Calculated properties

| formula | symmetry | case | theory | DOS within ~0.2 eV of EF [states/eV per atom] |
|---|---|---|---|---|
| tetragonal CoNiAl2 | P4/mmm | (110) slab, 11.9 Å thick film | DFT-r2SCAN | 0.539 |